beta-Si3N4 (P63/m), Tc on Si's site, charge +1, spin 1, about Cs symmetry, nucleus: Tc with 4 N at 1.83 to 1.92 Å, part of the defect and with the most spin | PBEsol on HSE06 geometries (remark: not checked against measurements) | ⁹⁹Tc nuclear quadrupole coupling constant (NQCC), eQV_zz/h 19.8 MHz
rutile titania (P4_2/mnm), Tc_Ti, charge 0, spin 3/2, about D2h symmetry, nucleus: Tc with 6 O at 1.99 to 2.00 Å, part of the defect and with the most spin | PBEsol on HSE06 geometries (remark: not checked against measurements) | ⁹⁹Tc nuclear quadrupole coupling constant (NQCC), eQV_zz/h -6.18 MHz